Calculated properties

Task: estimate the DFT-PBEsol result for FeCoB in Fmmm, #69.
Answer: net moment 0.9 μB/atom

Task: estimate the DFT-PBE result for a tellurium-for-chlorine substitution (TeCl) in Na2HCl in R-3m, #166 (under -0.8% of biaxial strain in the (0001) plane ({111} on the underlying cubic axes), 1 in 7).
Answer: net spin moment of the cell 1 μB and largest spin moment on one atom 0.786 μB

Q: What does PBE+D3(BJ) give for a sheet of W2S3Te in Pmn21 (1 layer)?
A: The calculated smallest direct gap is 1.625 eV.

Task: estimate the DFT-PBE result for ZnNi3O4 in R-3m, #166.
Answer: largest spin moment on one atom 1.337 μB

Task: estimate the DFT-r2SCAN result for the (110) surface plane of Cu in Fm-3m, #225 (6.3 Å film).
Answer: calculated band gap 0.0 eV
Measurements on bulk Cu (Fm-3m) find a band gap of 0 eV (a metal, no gap).

Q: What does DFT (LDA) give for the (100) surface of Re2Ni4GaAl in C2/m (10.6 Å film)?
A: The density of states within about 0.2 eV of the Fermi level is 1.210 states/eV per atom.

Task: estimate the DFT-PBEsol result for the (110) surface plane of TiNbRu2 in P4/mmm, #123 (8.6 Å film).
Answer: surface energy 2.5 J/m2

Q: What does MACE-MPA-0 (machine-learned potential) give for In2BiTe3 in P-3m1, #164?
A: The lowest optical phonon at the zone centre (negative if imaginary) is 32.16 cm⁻¹.

Task: estimate the r2SCAN+rVV10 result for IrPtPd2Si4 in Pm, #6.
Answer: density of states within about 0.4 eV of the Fermi level 0.216 states/eV per atom

Q: What does PW91 give for HfZrTi2S8 in P1 (remark: doubtful)?
A: The mean electron mass is 2.00 m_e.

Q: What does PBE0@PBE give for the (11-20) surface plane of ZrSiC2 in P3m1, #156 (6.6 Å film)?
A: The ionization energy is 4.6 eV.

Task: estimate the DFT-PBEsol result for the (10-10) surface plane of ordered CdS0.5Se0.5 in P6_3mc, #186 (11.0 Å film).
Answer: electron affinity 4.7 eV

Task: estimate the rVV10 result for the (110) surface of L10 CoPt in P4/mmm (3.8 Å film).
Answer: net moment 1.3 μB/atom

Q: What does PET-OMAD-S+D3(BJ) (machine-learned potential) give for ordered Sb2Se1.25S1.75 in Pm, #6?
A: The energy of formation is -0.3 eV/atom.

Task: estimate the DFT-r2SCAN result for a (010) film of FeNiB2 (about 7 Å thick (on the ordered crystal's own axes)) (remark: doubtful).
Answer: work function 4.7 eV

Q: What does DFT-PBE give for GeSiC2 in R3m?
A: The lattice constant a is 3.179 Å, the lattice constant c is 16.28 Å, the density is 4.361 g/cm³, the mean distance to the nearest neighbour is 1.777 Å and the shortest distance between two atoms is 1.589 Å.

Q: What does DFT-PBEsol give for CsKH2F4 in I422?
A: The calculated smallest direct gap is 6.489 eV.

Q: What does DFT-r2SCAN give for the (10-11) surface of Ag in R-3m (7.4 Å film)?
A: The mean distance to the nearest neighbour is 2.855 Å, the distance between the film's outermost nuclei is 5.825 Å and the shortest distance between two atoms is 2.836 Å.

Q: What does DFT (LDA) give for a neutral Ti vacancy in Hf2TiCN2 in P-3m1 (24-atom cell, from the pure elements) (remark: doubtful: it includes the strain energy of another functional's geometry)?
A: The defect formation energy is 4.4 eV.

Q: What does DFT (LDA) give for the (001) surface plane of rock-salt MnO in Fm-3m, #225 (6.7 Å film) (remark: not the ground state)?
A: The net moment is 2.5 μB/atom.

Task: estimate the PET-OMat-S (machine-learned potential) result for a zirconium-for-titanium substitution (ZrTi) in TiNbH4 in R-3m, #166 (1 in 4).
Answer: substitution energy -0.1 eV

Q: What does DFT-PBEsol give for N substituting for O (site 2 of 5) in TaVO5 in P21/m (10% N) (remark: doubtful: the moment doesn't fit the electron count, so bands are partly filled on this k-mesh)?
A: The net spin moment of the cell is 0.673 μB and the largest spin moment on one atom is 0.304 μB.

Q: What does r2SCAN+rVV10 give for an atomically thin sheet of FeI2 in P-3m1, #164 (2 layers) (remark: not the ground state)?
A: The work function is 5.0 eV.

Task: estimate the SevenNet-l3i5 (machine-learned potential) result for P substituting for C (site 6 of 6) in GeSi5C6 in P3m1 (1 in 24).
Answer: substitution energy 1.0 eV